With PBEsol ΔSCF on r2SCAN+rVV10 geometries, we obtain for a Ti atom (in Cl3Ti; bonded to 3 Cl, and to 3 N of the surface) of the adsorbed product of the step N-H* + TiCl4 → N-TiCl3* + HCl on fully NH-covered TiN(111), with NH on the N sites that continue the bulk lattice (coverage 1.08 per nm²) (remark: its lab check passed, but had no case like this; an idealized termination; its calibration, in a metal, may not carry over; the product may have lower forms; less sure for a transition metal in a compound) a Ti 2p3/2 BE (vs. EF, one-point calibration to experiment) of 455.69 eV.
With RPBE ΔSCF on r2SCAN+rVV10 geometries, we obtain for a surface Ti atom (bonded to 8 Si, and to C of the adsorbate; level with the adsorbate-free surface's top heavy atom) beside reacted SiMe3Cl (split into C3H9Si (on Si and Ti) and Cl (on Ti)) on clean C54 TiSi2(001) surface (coverage 0.64 per nm²) (remark: its lab check passed, but had no case like this; the thin slab distorts; the surface is metastable, as it has a lower form; its calibration, in a metal, may not carry over; other products may be lower) a Ti 2p3/2 BE (vs. EF, one-point calibration to experiment) of 453.93 eV.